Formula	Space group	Case	Functional	Remark	Result
Na3H2I	-	(100) film, about 9 Å thick (on the ordered crystal's own axes), with K for the outermost Na	LDA	-	electron affinity 1.16 eV
ordered Rb2Te0.5S0.5Se2	No. 8	-	HSE06	-	volume 35.9 A^3/atom
stannite Cu2CdSnSe4	I-42m	O substituting for Se, 1 in 16	r2SCAN	-	lattice constant a 5.801 Å; cell length c 11.27 Å; average distance from the impurity site to the 4 nearest atoms 2.137 Å; ΔV/V (per-atom volumes) -3.508 %
TaSn2	No. 70	(100) facet, 8.4 Å thick film	r²SCAN+D3(BJ)-ATM	-	calculated band gap E_g 0.00 eV
WSnS3Se	Imm2	(110) surface, 5.1 Å film	r2SCAN	doubtful	average DOS within approximately ±0.2 eV of the Fermi level 0.344 states/eV per atom
BiIn2Sb3Te9	No. 8	sheet, number of layers: 1	vdW-DF-C09	doubtful: it includes the strain energy of another functional's geometry	formation energy per atom -0.10 eV per atom
PbAl2ZrO6	No. 164	(11-20) facet, 6.9 Å thick film	MACE-MPA-0 (machine-learned potential)	-	surface energy 0.29 J m-2
Ba2VS4	No. 11	neutral barium vacancy (Vac_Ba) (11-fold site), supercell size: 28 atoms, reference: pure elements	PET-OMat-S (machine-learned potential)	-	defect formation energy 3.47 eV
Ti6Rh7Al16	No. 225	platinum-on-rhodium substitution (PtRh) (site 1 of 2), sublattice concentration 1/7	BEEF-vdW	-	substitution energy E_sub -0.32 eV
ordered Cd0.2Hg0.8Se0.3S0.5Te0.2	No. 5	-	r2SCAN	-	formation energy per atom -0.32 eV per atom
Ba5Ca	-	(10-10) film, thickness ≈ 13 Å, indexed as {11-20} in the underlying hexagonal cell, Mg substituted for the outermost Ba	PBEsol	-	average DOS within approximately ±0.2 eV of the Fermi level 1.054 states/eV per atom
Gd3YCu2O8	No. 38	-	r2SCAN	-	calculated band gap E_g 0.29 eV
ordered Hf2TiSi1.5Ge0.5	No. 8	-	rev-vdW-DF2	doubtful: it includes the strain energy of another functional's geometry	formation energy referenced to the C2/m phases of Hf2TiSi2 and Hf2TiGe2 15.24 meV per atom
Ca2Mg4Zn	-	(0001) film, roughly 15 angstroms thick, using the ordered phase's crystallographic axes, outermost magnesium atoms replaced by lithium	r2SCAN	-	average DOS within approximately ±0.2 eV of the Fermi level 0.600 states/eV per atom
PdCu2Sn4	No. 166	-	MACE-MPA-0 (machine-learned potential)	-	elastic constant C44 23.55 GPa; VRH Poisson's ratio 0.368; longitudinal wave velocity of the polycrystalline aggregate 3.450 km/s; transverse acoustic velocity v_T in polycrystalline form 1.579 km/s; Debye characteristic temperature from elastic data 191.4 K
CoCuAl2	Fm-3m	-	PBEsol	without LO-TO splitting	maximum zone-center phonon frequency (no LO-TO splitting) 331 cm^-1
EuRh2Ge2	No. 139	(100) facet, 4.1 Å thick film	HSE06	doubtful	average DOS within approximately ±0.2 eV of the Fermi level 0.401 states/eV per atom
Pd2AuBi4	R-3m	(10-11) surface, 11.8 Å film	PBEsol	-	workfunction 4.15 eV
Cr3C2 (chrome carbide)	No. 63	-	LDA	-	average DOS within approximately ±0.4 eV of the Fermi level 0.776 states/eV per atom
ZnIn2SiO6	No. 148	gallium-on-silicon substitution (GaSi), sublattice concentration 1/4	HSE06	-	calculated max. energy gap near E_F 3.211 eV; calculated occupied-unoccupied gap 0.000 eV
KCuZrSe3	No. 63	bismuth-on-selenium substitution (BiSe) (3-fold site), sublattice concentration 1/18	PET-OMAD-S (machine-learned potential)	-	substitution energy E_sub 2.62 eV
Na2AgAsS4	I-4	neutral S-on-Ag antisite, 32-atom cell	HSE06	-	calculated occupied-unoccupied gap 0.982 eV; total magnetization of the cell 1 Bohr magnetons; largest on-site spin moment 0.172 Bohr magnetons
Nb2TiSe6	-	sheet	HSE06	-	average DOS within approximately ±0.4 eV of the Fermi level 0.442 states/eV per atom
Cr9Co2Ir	Immm	-	PBEsol+DMFT	-	maximum dynamically screened moment of a d shell in the paramagnetic state 0.756 Bohr magnetons; maximum short-time (τ = 0) d-shell moment 2.023 Bohr magnetons; mass enhancement m*/m 1.772